## NbRu$_2$Zn [Fm$\bar{3}$m, #225]
DFT (PBEsol) results
volume: 14.3 Å³ per atom

## CaIrLaPt [Amm2, #38]
vdW-DF-C09 results
volume: 22.6 Å³ per atom

## Cd$_7$Ir$_3$ [Im$\bar{3}$m, #229], (111) biaxial strain, ε = -1.5%
DFT (r2SCAN) results
volume: 20.8 Å³ per atom

## Au$_4$Ti [I4/m, #87], (001) biaxial strain, ε = +1%
EAM (force field) results
volume: 17.5 Å³ per atom